Q: What does r²SCAN give for La6CoPdPt2 [#146]?
A: The La 5d orbital occupancy per atom is 2.1, the lanthanum 5d band centre (filled states only, Fermi level at zero) is -1.96 eV, the La 4f orbital occupancy per atom is 0.2, the lanthanum 4f band centre (filled states only, Fermi level at zero) is -2.00 eV, the Co 3d orbital occupancy per atom is 8.0 and the cobalt 3d band centre (filled states only, Fermi level at zero) is -1.54 eV.

Task: estimate the r²SCAN result for NdNi2Sb2 [I4/mmm].
Answer: Sb 5p orbital occupancy per atom 3.6 and antimony 5p band centre (filled states only, Fermi level at zero) -4.19 eV

Task: estimate the r2SCAN+rVV10 result for PtPTe [#60].
Answer: Pt 5d orbital occupancy per atom 8.9, occupied Pt 5d band center relative to the valence band maximum -2.97 eV, P 3p orbital occupancy per atom 3.4, occupied P 3p band center relative to the valence band maximum -4.41 eV, Te 5s orbital occupancy per atom 1.8 and occupied Te 5s band center relative to the valence band maximum -11.27 eV

Q: What does r2SCAN+rVV10 give for SrGeSe2 [#26]?
A: The Ge 4s orbital occupancy per atom is 1.7, the occupied Ge 4s band center relative to the valence band maximum is -7.04 eV, the Ge 4p orbital occupancy per atom is 2.2, the Se 4p orbital occupancy per atom is 4.8 and the occupied Se 4p band center relative to the valence band maximum is -2.23 eV.

Q: What does r²SCAN give for Cr2MnRuN [#38]?
A: The Cr 3d orbital occupancy per atom is 4.9, the chromium 3d band centre (filled states only, Fermi level at zero) is -2.25 eV, the Mn 3d orbital occupancy per atom is 5.5, the manganese 3d band centre (filled states only, Fermi level at zero) is -2.92 eV, the Ru 4d orbital occupancy per atom is 7.4 and the ruthenium 4d band centre (filled states only, Fermi level at zero) is -2.21 eV.

Task: estimate the r²SCAN result for YTaFe2 [#123].
Answer: Y 4d orbital occupancy per atom 2.3, yttrium 4d band centre (filled states only, Fermi level at zero) -1.76 eV, Ta 5d orbital occupancy per atom 4.1, tantalum 5d band centre (filled states only, Fermi level at zero) -2.68 eV, Fe 3d orbital occupancy per atom 6.7 and iron 3d band centre (filled states only, Fermi level at zero) -2.57 eV

Q: What does r²SCAN give for ScNi6Ge4 [#187]?
A: The Sc 3d orbital occupancy per atom is 1.9, the scandium 3d band centre (filled states only, Fermi level at zero) is -2.48 eV, the Ni 3d orbital occupancy per atom is 8.9, the nickel 3d band centre (filled states only, Fermi level at zero) is -2.34 eV, the Ge 4s orbital occupancy per atom is 1.5 and the germanium 4s band centre (filled states only, Fermi level at zero) is -9.77 eV.

Task: estimate the r2SCAN+rVV10 result for C14H38N4NiO10 [P-1].
Answer: N 2p orbital occupancy per atom 3.7, occupied N 2p band center relative to the valence band maximum -6.16 eV, H 1s orbital occupancy per atom 0.6, occupied H 1s band center relative to the valence band maximum -7.08 eV, Ni 3d orbital occupancy per atom 8.3 and occupied Ni 3d band center relative to the valence band maximum -2.06 eV

Q: What does r2SCAN+U give for YAm3Ti4O12 [#1]?
A: The Y 4d orbital occupancy per atom is 1.1, the yttrium 4d band centre (filled states only, Fermi level at zero) is -5.98 eV, the Am 6d orbital occupancy per atom is 1.0, the americium 6d band centre (filled states only, Fermi level at zero) is -5.89 eV, the Am 5f orbital occupancy per atom is 6.6 and the americium 5f band centre (filled states only, Fermi level at zero) is -0.42 eV.

Q: What does r2SCAN+rVV10 give for RbKZn2As2 [P-3m1]?
A: The Rb 4p orbital occupancy per atom is 6.0, the occupied Rb 4p band center relative to the valence band maximum is -11.97 eV, the K 3p orbital occupancy per atom is 6.0, the occupied K 3p band center relative to the valence band maximum is -14.43 eV, the Zn 3d orbital occupancy per atom is 10 and the occupied Zn 3d band center relative to the valence band maximum is -7.13 eV.

Task: estimate the r²SCAN result for SrFe6Ge6 [P6/mmm].
Answer: Fe 3d orbital occupancy per atom 6.8, iron 3d band centre (filled states only, Fermi level at zero) -2.82 eV, Ge 4s orbital occupancy per atom 1.5, germanium 4s band centre (filled states only, Fermi level at zero) -9.04 eV, Ge 4p orbital occupancy per atom 3.0 and germanium 4p band centre (filled states only, Fermi level at zero) -3.70 eV

Task: estimate the r2SCAN+U result for TbFe3(BO3)4 [R32].
Answer: O 2p orbital occupancy per atom 5.0 and occupied O 2p band center relative to the valence band maximum -3.19 eV